First-principles data

According to r2SCAN+rVV10, InAs (Pa-3) has a compression modulus of 59 GPa. As measured, InAs (cubic, F-43m) has a bulk modulus of 58 GPa.
At the PBEsol level, orthorhombic YTh3C4 (No. 65) shows a compression modulus of 141 GPa.
At the r2SCAN level, WTcSiP (Pmm2) shows a compression modulus of 237 GPa.
At the r2SCAN level, trigonal Li2ScAg11B4 (No. 164) shows a compression modulus of 86 GPa.
At the r2SCAN+rVV10 level, Ge2SiAs3 (C2/m) shows a compression modulus of 33 GPa.
According to r2SCAN+U, triclinic V6Si2O13 (No. 2) has a compression modulus of 178 GPa.
At the r2SCAN+rVV10 level, SrPbSe2 (I41/amd) shows a compression modulus of 50 GPa.
According to r2SCAN+rVV10, orthorhombic MgCdSb4 (No. 22) has a compression modulus of 35 GPa.